DFT results

With HSE06, we obtain for the gold–oxygen complex (Au_Si–Oᵢ) in diamond cubic silicon (Fd-3m) (charge 0, spin 1/2, about Cs symmetry, nucleus: Si with 4 Si at 2.35 to 2.36 Å, 2.36 Å from the atom with the most spin, mean of 2 alike) (remark: the isotropic part lacks core polarization) a ²⁹Si principal hyperfine coupling constant (smallest in magnitude) of -11.3 MHz, a ²⁹Si A-tensor principal component of second-largest magnitude of -12.7 MHz and a ²⁹Si HF tensor principal value Aii (largest in magnitude) of -24.7 MHz.